* CO adsorbed on the (100) facet of RuAl with Al as the terminating layer: RPBE//rev-vdW-DF2 (remark: the same calculation in rev-vdW-DF2 missed its lab check) adsorption energy (negative if bound) -0.59 eV, formation energy (against CH4(g), H2O(g) and H2(g)) 2.13 eV
* HCl adsorbed on α-cristobalite SiO2(101) with 2.4 OSiMe3 and 2.4 OH per nm², coverage 0.61 per nm², intact: RPA+rSE@PBEsol//r²SCAN+rVV10 (remark: not checked against measurements; distant slab atoms move, so it may depend on the cell's size; one of several forms of this termination) adsorption energy (negative if bound) -0.41 eV
* CH2CH2CH2CH2CHCH ring adsorbed on Ru(10-11): optB88-vdW//rev-vdW-DF2 (remark: the same calculation in rev-vdW-DF2 missed its lab check) adsorption energy (negative if bound) -1.61 eV, formation energy (against CH4(g) and H2(g)) 3.60 eV
* SiMe3(NMe2) adsorbed on Si(100)-(2×1), with one Cl on each dimer atom, coverage 0.85 per nm², intact: rev-vdW-DF2//r²SCAN+rVV10 (remark: not checked against measurements) adsorption energy (negative if bound) -0.44 eV
* SbEt3 adsorbed on bare Cu(111), coverage 0.67 per nm², intact: r²SCAN+rVV10 (remark: this method missed its lab check) adsorption energy (negative if bound) -1.94 eV
* TaCl5 adsorbed on hydroxylated monoclinic HfO2(-111), with 2.3 terminal OH and 2.3 bridging OH per nm², coverage 0.76 per nm², intact: r²SCAN+rVV10 (remark: not checked against measurements; a bond of the surface opens) adsorption energy (negative if bound) -2.99 eV
* Si2Cl6 adsorbed on bare α-Al2O3(0001), coverage 0.73 per nm², intact: ωB97M-V//r²SCAN+rVV10 (remark: not checked against measurements; at best metastable, as a reacted form is lower in r2SCAN+rVV10) adsorption energy (negative if bound) -1.07 eV
* acetylacetone (enol) adsorbed on β-Si3N4(0001) with 6.0 F and 6.0 NH per nm², coverage 0.67 per nm², intact: rev-vdW-DF2//r²SCAN+rVV10 (remark: not checked against measurements) adsorption energy (negative if bound) -0.49 eV
* SiH4 adsorbed on bare ZrN(100), coverage 0.73 per nm², intact: rev-vdW-DF2 (remark: the same calculation in r2SCAN+rVV10 missed its lab check) adsorption energy (negative if bound) -0.96 eV
* C2H6 adsorbed on fluorinated monoclinic ZrO2(-111), with 18.0 F per nm², coverage 0.75 per nm², intact: ωB97M-V//r²SCAN+rVV10 (remark: not checked against measurements; the surface is metastable, as it has a lower form) adsorption energy (negative if bound) -0.29 eV
* NHNH on Mo(110): rev-vdW-DF2 (remark: this method missed its lab check) adsorption energy (negative if bound) -3.71 eV, formation energy (against NH3(g) and H2(g)) -0.47 eV
* H2S on the bare (11-20) face of 4H-SiC, coverage 0.93 per nm², intact: r²SCAN+rVV10 (remark: this method missed its lab check; at best metastable, as a reacted form is lower in r2SCAN+rVV10) adsorption energy (negative if bound) -1.18 eV
* atomic H adsorbed on hydroxylated hexagonal La2O3(0001), with 10.0 OH per nm², coverage 0.83 per nm²: RPBE-D3//r²SCAN+rVV10 (remark: not checked against measurements; a self-trapped state could be lower; distant slab atoms move, so it may depend on the cell's size; one of several forms of this termination; the surface is metastable, as it has a lower form) adsorption energy (negative if bound) -0.93 eV, adsorption energy (against half a free H2 molecule) 1.36 eV
* adsorbed N2 on Ir(111) with preadsorbed NH at 3.9 per nm², 1.03 nm² cell: r²SCAN+rVV10//rev-vdW-DF2 (remark: the same calculation in rev-vdW-DF2 missed its lab check on clean surfaces; the layer rearranges into a lower form than its reference; the search may have missed a lower arrangement of the layer) adsorption energy (negative if bound) -0.72 eV, change in adsorption energy from the clean surface (positive if weaker) 0.05 eV